DFT results

At the r2SCAN level, orthorhombic MnBaSbAs (space group Imm2) shows a largest atomic moment of 4.06 μB, a magnetisation of 0.00 T and a lead of parallel spins over the best other order of -381 meV per magnetic atom.